- glassy InGaZnO4, Zn atom (bonded to 4 O and 1 H; to 5 O without the defect; 1.70 Å from the defect) at interstitial H (charge -1; as H on metal; nearest metals Ga at 1.7 Å, Zn at 1.7 Å, Zn at 2.8 Å, Ga at 3.1 Å and Zn at 3.2 Å): HSE06 on r2SCAN geometries (remark: such values missed their lab check; a learned potential made the glass; usually not the lowest form at this charge) quadrupole coupling C_Q of ⁶⁷Zn -21.0 MHz